{"formula": "SnGeSeTe", "sg": "P4mm", "case": "(110) slab, 8.9 Å film", "xc": "HSE06@PBE", "remark": "doubtful: the step to a band edge, which was taken from another method's bands, may not hold here", "theoretical smallest direct gap [eV]": 0.851}